Calculated properties

* 4H-SiC, C-on-Si antisite adjacent to a vanadium dopant on a Si site, 4H polytype, charge -1, spin 1, on the quasi-cubic site of Si and the quasi-cubic site of Si, about C1 symmetry, nucleus: V with 4 C at 2.01 to 2.05 Å, part of the defect and with the most spin: PBEsol on HSE06 geometries (remark: transition-metal guests' couplings missed their lab check; the orbital term is left out, and may be large) isotropic ⁵¹V hyperfine coupling a -57.0 MHz, axial ⁵¹V hyperfine coupling b (A∥ = a + 2b) 6.11 MHz
* monoclinic HfO2, vanadium dopant on a Hf site, charge +2, spin 1/2, about C1 symmetry, nucleus: V with 6 O at 1.73 to 2.25 Å, part of the defect, 2.85 Å from the atom with the most spin: hybrid DFT (HSE06) (remark: transition-metal guests' couplings missed their lab check; a lower, rearranged state exists) isotropic ⁵¹V hyperfine coupling a -3.81 MHz, axial ⁵¹V hyperfine coupling b (A∥ = a + 2b) 0.86 MHz